First-principles data

Compound, Symmetry, Case, Method, Remark, Result
"rearranged, initially bare β-Si₃N₄(0001) with 2.7 N/nm² each replaced by 3 Cl", -, 1.50 nm² cell, r2SCAN+rVV10, "a rebuilt layer, which a real surface needn't reach; from a provisional projection", mean ICOHP of the intact back bonds to N before the modification (lifted surface Si bonded to 3 Cl of the added atoms) -5.83 eV; mean ICOHP of the intact back bonds to N after the modification (lifted surface Si bonded to 3 Cl of the added atoms) -7.71 eV
amorphous InGaZnO₄ cooled from the melt at 3 K/ps, -, "In atom (with a share of the trapped electrons; neighbours O at 2.09, 2.11, 2.14 and 2.33 Å; nearest metal Ga at 2.63 Å; 1.98 Å from the defect) at an O vacancy holding one H (charge -1; as H on metal; the missing O was bonded to 2 In, 1 Ga and 1 Zn; nearest metals Zn at 1.7 Å, Ga at 1.7 Å, In at 2.0 Å, In at 2.3 Å and Zn at 3.2 Å)", HSE06 on r2SCAN geometries, "such values missed their lab check, which had only other elements; a learned potential made the glass; it may ionize in a larger cell; metals trap two of the electrons, and in HSE06 such forms are almost never as stable as charge +1", quadrupole coupling C_Q of ¹¹⁵In 198 MHz; field-gradient asymmetry η 0.52
RuCp2 adsorbed on Ru(0001) precovered with 3.8 NH per nm², -, 1.59 nm² cell, optB88-vdW//rev-vdW-DF2, the same calculation in rev-vdW-DF2 missed its lab check on clean surfaces, adsorption energy (negative if bound) -0.87 eV
hexagonal copper monoselenide, -, r2SCAN structure, r2SCAN+SOC, -, "product ρλ of resistivity and mean free path (constant mean free path, along a) 17.6 ×10⁻¹⁶ Ω m²; product ρλ of resistivity and mean free path (constant mean free path, along c) 121 ×10⁻¹⁶ Ω m²; product ρλ of resistivity and mean free path (constant mean free path, from the conductivity's mean over directions) 24.7 ×10⁻¹⁶ Ω m²"
bare (110) face of tungsten, -, "reaction MoO2Cl2 → MoCl* + O* + O* + Cl* (in which further bonds part too), 1.13 nm² cell, gas at 10 Pa", transition-state theory on r2SCAN+rVV10, this method missed its lab check on sticking probabilities; a higher saddle may lie on the way; a lower path may exist; other bonds change too; the adsorbed molecule has a nearly broken bond; with estimated vibrations, log10 of the prefactor of the reaction from the adsorbed state in s⁻¹ (250 °C) 12.9; log10 of the rate constant of the reaction from the adsorbed state in s⁻¹ (250 °C) 11.1
Ce-doped polar orthorhombic ZrO₂ (Pca2₁) with Ce on 6.25% of cation sites, -, "(001) film at -3% biaxial strain, one quasi-random Zr30Ce2O64 cell, uniform polarization reversal through the tetragonal structure", GGA-PBEsol, the same calculation in r2SCAN+rVV10 missed its lab check; real films switch at far lower fields, intrinsic coercive field from the path's steepest slope (forward) 9.0 MV/cm; intrinsic coercive field from the path's steepest slope (backward) 8.5 MV/cm
clean C54 TiSi₂(001) surface, -, "surface Si atom (bonded to 3 Si and 4 Ti, and to C of the adsorbate; 0.1 Å above the adsorbate-free surface's top heavy atom) beside intact adsorbed hexafluoroacetylacetone (enol), coverage 0.64 per nm²", r2SCAN+rVV10, "the thin slab distorts; the surface is metastable, as it has a lower form", shortest bond length Si-Si 2.53 Å; longest bond length Si-Si 2.59 Å; shortest bond length Si-Ti 2.61 Å; longest bond length Si-Ti 2.93 Å; bond length Si-C (to the adsorbate) 2.05 Å
amorphous Ga2O3, -, "O atom (bonded to 3 Ga; 3.30 Å from the defect) at an O vacancy holding one H (charge -1; as H on metal; the missing O was bonded to 3 Ga; nearest metals Ga at 1.3 Å, Ga at 1.8 Å, Ga at 2.5 Å, Ga at 3.0 Å and Ga at 3.1 Å)", HSE06 on r2SCAN geometries, "such values missed their lab check; a learned potential made the glass; metals trap two of the electrons, and in HSE06 such forms are almost never as stable as charge +1", quadrupole coupling C_Q of ¹⁷O 5.36 MHz
amorphous In-Ga oxide (In:Ga = 1:1), -, "In atom (with a share of the trapped electrons; neighbours O at 2.16, 2.20, 2.24, 2.25 and 2.30 Å; nearest metal Ga at 2.95 Å; 3.12 Å from the defect) at an O vacancy holding one H (charge -1; as H on metal; the missing O was bonded to 1 In and 2 Ga; nearest metals Ga at 1.9 Å, Ga at 2.0 Å, In at 2.2 Å, In at 3.1 Å and Ga at 3.2 Å)", HSE06 on r2SCAN geometries, "such values missed their lab check, which had only other elements; a learned potential made the glass; it may ionize in a larger cell; metals trap two of the electrons, and in HSE06 such forms are almost never as stable as charge +1", quadrupole coupling C_Q of ¹¹⁵In -172 MHz; field-gradient asymmetry η 0.43
H-terminated Si(110) (one H per top Si atom) with 7.2 H per nm² replaced by F, -, 1.25 nm² cell, r2SCAN+rVV10, -, mean Bader charge (added F bonded to 1 Si) -0.87 e; mean F-Si bond length (added F bonded to 1 Si) 1.608 Å
OH-terminated amorphous SiO₂ (4.1 OH nm⁻²), -, "C atom (in C5H13O2Si; bonded to 2 H and 2 C) of the adsorbed product of the step O-H* + Si(nPr)(OMe)3 → O-Si(nPr)(OMe)2* + MeOH, coverage 0.69 per nm²", PBEsol ΔSCF on r2SCAN+rVV10 geometries, "its lab check passed, but had no case like this; one small patch, and a learned potential made the glass; the surface is metastable, as it has a lower form; the product may have lower forms", "core-level C 1s binding energy (from the vacuum level of the adsorbate-free surface, calibrated to one measured line) 290.86 eV"
pair of neutral P and Rb atoms in vacuum, -, "lowest electronic state found, positive if the Rb end is positive", scalar-relativistic r2SCAN, -, dipole moment (1.1 Å apart) 3.35 D; dipole moment (1.2 Å apart) 3.69 D; dipole moment (1.3 Å apart) 4.14 D; dipole moment (1.4 Å apart) 4.61 D; dipole moment (1.5 Å apart) 5.06 D; dipole moment (1.6 Å apart) 5.46 D
gas-phase ion-pair formation e⁻ + InH2(NEtMe) → InH(NEtMe)⁺ + H⁻ + e⁻, -, -, CCSD(T)//ωB97X-D3(BJ), not checked against measurements, thermochemical threshold energy at 0 K 8.57 eV
gaseous TiCl3(StBu), -, name: (tert-butanethiolato)trichlorotitanium, ωB97M-V//ωB97X-D3(BJ), not checked against measurements; the ion is at best metastable, adiabatic ionization energy 8.96 eV
O at an interstitial site in amorphous In-Ga-Zn oxide (In:Ga:Zn = 1:3:6 at. ratio), -, "at a site where it rests at charge 0 as a peroxide ion, with O bonded to Zn at 1.96 Å, Zn at 1.98 Å, and O bonded to Zn at 2.01 Å, Zn at 2.07 Å", r²SCAN, "a learned potential made the glass; not checked against measurements, and a related check on crystals missed; a single hole may be bound too weakly; one site in one model; includes a lasting rearrangement of the glass", effective correlation energy U 0.09 eV
α-aluminum oxide, No. 167, Cr dopant on an Al site, DD-RSH-CAM, this method missed its lab check on levels, emission width at 300 K (hole capture at charge -1) 0.91 eV